Computed values

## Cd3ZnTe2Se2 in Cmm2, uniaxial strain ∥ [010]: +0.75%
PET-OMAD-S (machine-learned potential) results
strain energy: 0.231 meV atom⁻¹
uniaxial normal stress (compression negative): 0.337 GPa

## TaW6 in Fmmm, (010)-plane biaxial strain: -2%
EAM (force field) results
strain energy: 22.48 meV atom⁻¹
average in-plane stress (tensile positive): -11.62 GPa

## CuGaAsCl in Cc, +1.5% uniaxial strain along [010], other dimensions held
DFT (PBE) results
strain energy: 1.110 meV atom⁻¹
uniaxial normal stress (compression negative): 1.072 GPa

## Cd4Se3Te in Cm, shear strain of +3.38% between the [010] and [100] directions
bond-order (force field) results
strain energy: 1.563 meV atom⁻¹
σ_shear: 0.524 GPa